DFT results

formula & system & functional & electron affinity [eV] & measured \\
\hline
(100)-oriented B2 BaTe surface & terminated by half a layer of Te over Ba, from the bulk band edges & HSE06 & 4.50 & BaTe (cubic, Fm-3m): electron affinity 1.43 eV (298 K) \\